IrP3O9 (P-6c2, hexagonal) | r2SCAN+rVV10 | net magnetic moment 0.00 μB/atom